DFT results

Compound; Symmetry; Case; Functional; Remark; Result
CuGaGe2P4; I-4; -; r2SCAN+rVV10; -; computed band-gap energy 0.88 eV
Ga7RhO12; P-1; (01-1) surface; r²SCAN; -; E_surf 1.03 J m⁻²
CsCuTeS3; C2/m; -; r2SCAN+rVV10; -; ΔHf -0.47 eV atom⁻¹
Mg3Ge2O5(OH)4; P31m; -; HSE06; -; computed band-gap energy 4.82 eV
scandium gallium germanide (ScGaGe2); Cmcm; -; r²SCAN; -; ΔHf -0.41 eV atom⁻¹
beryllium gallium oxide (BeGa2O4); R-3; (0001) face; HSE06, as a correction to r2SCAN+rVV10; about 0.7 eV more on a face of like energy; "ionization energy I from DFT-HSE06 8.01 eV; HSE06 electron affinity of the most stable surface 2.97 eV"
KPb2BiSe2S2; R-3m; -; r2SCAN+rVV10; -; magnetization M 0.00 μB/atom
zinc beryllium sulfide (ZnBeS2); Cm; -; HSE06; -; computed minimum direct energy gap 4.41 eV